Calculated properties

| crystal | symmetry | method | result |
|---|---|---|---|
| BaCu$_{9}$Si$_{4}$ | I4/mcm, tetragonal | DFT-r2SCAN | Im ε$_{inter}$ at ħω = 0.5 eV 41; Im ε$_{inter}$ at ħω = 0.75 eV 47; Im ε$_{inter}$ at ħω = 1 eV 47; Im ε$_{inter}$ at ħω = 1.25 eV 34; Im ε$_{inter}$ at ħω = 1.5 eV 27; Im ε$_{inter}$ at ħω = 2 eV 25 |
| Sr$_{2}$Pt$_{7}$AlP$_{3}$ | I$\bar{4}$m2, tetragonal | DFT-r2SCAN | Im ε$_{inter}$ at ħω = 3 eV 11; Im ε$_{inter}$ at ħω = 5 eV 6.9 |
| Ca$_{3}$RhAl$_{3}$Si$_{2}$ | P$\bar{6}$2m, hexagonal | DFT-r2SCAN | Im ε$_{inter}$ at ħω = 3 eV 13; Im ε$_{inter}$ at ħω = 5 eV 7.1 |
| LaVSi | P4/nmm, tetragonal | DFT-r2SCAN | Im ε$_{inter}$ at ħω = 0.5 eV 38; Im ε$_{inter}$ at ħω = 0.75 eV 36; Im ε$_{inter}$ at ħω = 1 eV 29; Im ε$_{inter}$ at ħω = 1.25 eV 20; Im ε$_{inter}$ at ħω = 1.5 eV 19; Im ε$_{inter}$ at ħω = 2 eV 19 |
| BaCa$_{2}$Mg$_{2}$ | P4/mbm, tetragonal | DFT-r2SCAN | Im ε$_{inter}$ at ħω = 3 eV 5.9; Im ε$_{inter}$ at ħω = 5 eV 2.1 |
| Mg$_{2}$NiZn$_{2}$ | C2/c, monoclinic | DFT-r2SCAN | Im ε$_{inter}$ at ħω = 3 eV 12; Im ε$_{inter}$ at ħω = 5 eV 3.6 |
| ScMn4Al8 | I4/mmm | DFT-r2SCAN | Im ε$_{inter}$ at ħω = 3 eV 13; Im ε$_{inter}$ at ħω = 5 eV 12 |
| TiTaB$_{4}$ | Immm, orthorhombic | DFT-r2SCAN | Im ε$_{inter}$ at ħω = 3 eV 13; Im ε$_{inter}$ at ħω = 5 eV 8.6 |
| Ca$_{2}$ScPd$_{9}$ | P4/mmm, tetragonal | DFT-r2SCAN | Im ε$_{inter}$ at ħω = 0.5 eV 37; Im ε$_{inter}$ at ħω = 0.75 eV 12; Im ε$_{inter}$ at ħω = 1 eV 18; Im ε$_{inter}$ at ħω = 1.25 eV 19; Im ε$_{inter}$ at ħω = 1.5 eV 20; Im ε$_{inter}$ at ħω = 2 eV 21 |
| Y$_{5}$Al$_{2}$Bi | I4/mcm, tetragonal | DFT-r2SCAN | Im ε$_{inter}$ at ħω = 3 eV 12; Im ε$_{inter}$ at ħω = 5 eV 7.3 |
| Y2Ir4ZnSi3 | P-4m2 | DFT-r2SCAN | Im ε$_{inter}$ at ħω = 0.5 eV 49; Im ε$_{inter}$ at ħω = 0.75 eV 31; Im ε$_{inter}$ at ħω = 1 eV 33; Im ε$_{inter}$ at ħω = 1.25 eV 18; Im ε$_{inter}$ at ħω = 1.5 eV 20; Im ε$_{inter}$ at ħω = 2 eV 21 |
| Ta4InAlC2 | P-6m2 | DFT-r2SCAN | Im ε$_{inter}$ at ħω = 3 eV 18; Im ε$_{inter}$ at ħω = 5 eV 9.6 |
| TiV$_{2}$Al$_{4}$ | I4/mmm, tetragonal | DFT-r2SCAN | Im ε$_{inter}$ at ħω = 3 eV 12; Im ε$_{inter}$ at ħω = 5 eV 12 |
| NbNi$_{5}$ | F$\bar{4}$3m, cubic | DFT-r2SCAN | Im ε$_{inter}$ at ħω = 3 eV 19; Im ε$_{inter}$ at ħω = 5 eV 8.7 |
| Ag$_{15}$In$_{4}$Ga | P4/mmm, tetragonal | DFT-r2SCAN | Im ε$_{inter}$ at ħω = 0.5 eV 28; Im ε$_{inter}$ at ħω = 0.75 eV 26; Im ε$_{inter}$ at ħω = 1 eV 25; Im ε$_{inter}$ at ħω = 1.25 eV 20; Im ε$_{inter}$ at ħω = 1.5 eV 16; Im ε$_{inter}$ at ħω = 2 eV 6.3 |
| BaPt$_{2}$ZnSn | I$\bar{4}$m2, tetragonal | DFT-r2SCAN | Im ε$_{inter}$ at ħω = 0.5 eV 35; Im ε$_{inter}$ at ħω = 0.75 eV 44; Im ε$_{inter}$ at ħω = 1 eV 29; Im ε$_{inter}$ at ħω = 1.25 eV 20; Im ε$_{inter}$ at ħω = 1.5 eV 16; Im ε$_{inter}$ at ħω = 2 eV 11 |
| BaCa$_{2}$Pd$_{9}$ | R$\bar{3}$m, rhombohedral | DFT-r2SCAN | Im ε$_{inter}$ at ħω = 0.5 eV 56; Im ε$_{inter}$ at ħω = 0.75 eV 40; Im ε$_{inter}$ at ħω = 1 eV 37; Im ε$_{inter}$ at ħω = 1.25 eV 31; Im ε$_{inter}$ at ħω = 1.5 eV 23; Im ε$_{inter}$ at ħω = 2 eV 21 |
| Mg3Rh2In | Cmmm | DFT-r2SCAN | Im ε$_{inter}$ at ħω = 0.5 eV 53; Im ε$_{inter}$ at ħω = 0.75 eV 37; Im ε$_{inter}$ at ħω = 1 eV 28; Im ε$_{inter}$ at ħω = 1.25 eV 23; Im ε$_{inter}$ at ħω = 1.5 eV 17; Im ε$_{inter}$ at ħω = 2 eV 13 |
| hexagonal BaSrRh4Sn2 | P-6m2 | DFT-r2SCAN | Im ε$_{inter}$ at ħω = 0.5 eV 49; Im ε$_{inter}$ at ħω = 0.75 eV 35; Im ε$_{inter}$ at ħω = 1 eV 28; Im ε$_{inter}$ at ħω = 1.25 eV 18; Im ε$_{inter}$ at ħω = 1.5 eV 14; Im ε$_{inter}$ at ħω = 2 eV 11 |
| BaCuAl | Pnma | DFT-r2SCAN | Im ε$_{inter}$ at ħω = 3 eV 13; Im ε$_{inter}$ at ħω = 5 eV 5.1 |
| NiPTe | Pmn2$_{1}$, orthorhombic | DFT-r2SCAN | Im ε$_{inter}$ at ħω = 3 eV 17; Im ε$_{inter}$ at ħω = 5 eV 8.0 |
| AgAuZn$_{4}$ | F$\bar{4}$3m, cubic | DFT-r2SCAN | Im ε$_{inter}$ at ħω = 0.5 eV 30; Im ε$_{inter}$ at ħω = 0.75 eV 40; Im ε$_{inter}$ at ħω = 1 eV 41; Im ε$_{inter}$ at ħω = 1.25 eV 35; Im ε$_{inter}$ at ħω = 1.5 eV 34; Im ε$_{inter}$ at ħω = 2 eV 39 |
| CeFeGe$_{3}$ | I4mm, tetragonal | DFT-r2SCAN | Im ε$_{inter}$ at ħω = 3 eV 17; Im ε$_{inter}$ at ħω = 5 eV 13 |
| Ba$_{2}$IrCu | Amm2, orthorhombic | DFT-r2SCAN | Im ε$_{inter}$ at ħω = 0.5 eV 70; Im ε$_{inter}$ at ħω = 0.75 eV 32; Im ε$_{inter}$ at ħω = 1 eV 19; Im ε$_{inter}$ at ħω = 1.25 eV 15; Im ε$_{inter}$ at ħω = 1.5 eV 13; Im ε$_{inter}$ at ħω = 2 eV 12 |